DFT results

TbZnSn in P63/mmc, (10-10) surface, ending in 0.5 Tb (out of 2 Tb) over Zn (out of ZnSn), Sn (out of ZnSn), 1.5 Tb (out of 2 Tb) and ZnSn by r²SCAN → displacement of surface terbium atoms away from the middle of the slab -0.28 Å